Computed values

DD-RSH-CAM with spin-orbit coupling run on tetragonal Zn5SeS4 (#119) finished: calculated band gap = 3.68 eV
r2SCAN+U run on ZnVO3 (C2/c) finished: calculated band gap = 0.42 eV
HSE run on monoclinic Sr3Te4 (#12) finished: calculated band gap = 0.64 eV
an optimally tuned hybrid with spin-orbit coupling run on tetragonal AgZn2InTe4 (#121) finished: calculated band gap = 1.53 eV
r2SCANh run on Mg15BeGe8Si8N32 (P1) finished: calculated band gap = 4.01 eV
an optimally tuned hybrid with spin-orbit coupling run on tetragonal Ca14HgCdO16 (#123) finished: calculated band gap = 3.64 eV
HSEsol run on tetragonal Al32Sb16AsP15 (#82) finished: calculated band gap = 1.70 eV
HSE run on trigonal Ga4Al2O9 (#165) finished: calculated band gap = 5.51 eV